formula & space group & case & theory & remark & result \\
\hline
antiparallel bilayer of CdI2-type ZnBr2 on HfSe2 midway between AbC AcB and AbC BaC stacking & - & stacking notation starts at the bottom, capitals mark anions, common in-plane lattice imposed on the layers & HSE06-D3(BJ) on r2SCAN+rVV10 geometries & not checked against measurements & dipole potential step (upper vacuum relative to lower vacuum) 64.4 mV \\
interstitial H in amorphous In2O3 (in cells of 150 atoms) & - & 150-atom sample no. 5 & r²SCAN & a learned potential made the glass; the activation energy is too high, to judge by measurements on In-Ga-Zn oxides & long-range diffusion barrier relative to the most stable site, q = +1 1.25 eV \\
the reaction Ru(dmbd)(CO)3* → Ru(CO)3* + dmbd* on Ru(10-15) precovered with 5.9 O per nm² & - & 1.69 nm² cell, dmbd: 2,3-dimethylbutadiene & harmonic transition-state theory on rev-vdW-DF2 & this method missed its lab check on clean surfaces' barriers; the layer rearranges into a higher form than its reference, and a lower one may exist; the search may have missed a lower arrangement of the layer; a lower path, on which other bonds change too, may exist; DFT didn't follow the whole path; may be too fast, as any rise to the separated fragments isn't counted & decadic logarithm of the forward rate coefficient in s⁻¹ at 200 °C 2.8; decadic logarithm of the forward rate coefficient in s⁻¹ at 300 °C 4.9; decadic logarithm of the forward rate coefficient in s⁻¹ at 400 °C 6.4; log10 of the reactive sticking probability at 300 °C, assuming no blocking by the layer 0.0 \\
HfZrO4 & Pc & vacancy of Hf, net spin 0 μB at charge -2 and 1 μB at charge -3, in a metastable form at charge -3 & r²SCAN & one charge is never the lowest (negative U); one vibration describes it poorly; the host also self-traps holes; from an extrapolated curve; such barriers missed their lab check, and real ones can be far lower & classical barrier for hole capture at charge state -3 (configuration-coordinate diagram) 0.24 eV \\
reaction SiH4* → SiH3* + H* on Si-terminated MnP-type RhSi(011) (axes b < a < c) precovered with 4.4 PF3 per nm² & - & cell cross-section 1.58 nm^2 & optB88-vdW//rev-vdW-DF2 & the same calculation in rev-vdW-DF2 missed its lab check on clean surfaces' barriers; no saddle was found on the path & proposed-path peak energy vs. separately adsorbed products 0.37 eV \\
gaseous GaF3(SMe2) & - & name: (dimethyl sulfide)trifluorogallium & G0W0@ωB97X-D3(BJ)//ωB97X-D3(BJ) & - & ionization energy of occupied level 1, counted from the highest, degenerate levels grouped 11.4 eV \\
1T-HfS$_2$ & - & Ni interstitial & r2SCAN+rVV10 & - & nearest-neighbour Ni–S distance, charge state +2 2.48 angstrom; nearest-neighbour Ni–S distance, charge state 0 2.21 angstrom \\
yttrium-doped HfO$_2$ in the polar Pca2_1 phase, Y on 6.25% of cation sites with compensating V_O on 1.56% of O sites & - & biaxially strained (-2%) (111) film, single Hf$_{30}$Y$_2$O$_{63}$ SQS, coherent polarization reversal, O-crossing path through Pbcm (cation planes traversed) & r2SCAN+rVV10 & this method missed its lab check; real films switch at far lower fields & E$_c$,int from the path's maximum slope, forward direction 17.0 MV/cm; intrinsic E$_c$ from the steepest slope of the path (backward) 16.2 MV/cm \\
C & Fd-3m & substitutional Li, charge +1, spin 1, about C3v symmetry, nucleus: C with 3 C at 1.47 to 1.52 Å and 1 Li at 1.73 Å, with the most spin, mean of 3 alike & DD-PBE0 on HSE06 geometries & may be spin-contaminated & A$_{iso}$(¹³C) 36.9 MHz; dipolar ¹³C hyperfine coupling constant T (A∥ = a$_{iso}$ + 2T) 29.7 MHz; atomic spin population (Voronoi partitioning) 0.475 electrons \\
2×1-reconstructed Si(001) surface with its top layer of Ge, otherwise clean & - & reaction BCl* → B* + Cl* (decomposition of an adsorbed fragment; the group's Cl moves to a surface Ge atom that is two bonds from its site) bridging the two atoms of one dimer (Ge and Ge), slab area 2.36 nm² per cell & rev-vdW-DF2//r2SCAN+rVV10 & not checked against measurements; the reference surface isn't in its lowest form & reaction energy (to the product, at the best site found) 0.10 eV \\
anatase TiO$_2$ & I4$_1$/amd & vanadium on the Ti site, spin state with total moment 1 μB for defect charge +2 and 0 μB for defect charge +1 & HISS & the same atoms are lower as another defect; such barriers missed their lab check, and real ones can be far lower & height of the crossing point above the initial-state minimum in the configuration coordinate diagram, electron capture at q = +2 0.43 eV; Marcus barrier for electron capture in charge state +2 0.43 eV \\
TiSi & Pnma & interstitial P, most stable site, P taken from P2 gas & PBEsol on rescaled r2SCAN geometries & not checked against measurements & solution energy without ZPE correction 1.53 eV; dissolution energy with r2SCAN zero-point correction 1.57 eV \\